Calculated properties

[r2SCAN-D4//ωB97X-D3(BJ)] gas-phase ion-pair formation e⁻ + NiCl2(tmeda) → NiCl2⁻ + tmeda⁺ + e⁻, tmeda: tetramethylethylenediamine (remark: not checked against measurements): thermochemical threshold energy at 0 K = 6.28 eV
[CCSD(T)//ωB97X-D3(BJ)] gas-phase dissociative ionization e⁻ + TiCp(NH2)2 → TiCp(NH2)⁺ + NH2 + 2 e⁻ (remark: not checked against measurements): thermochemical threshold energy at 0 K = 10.06 eV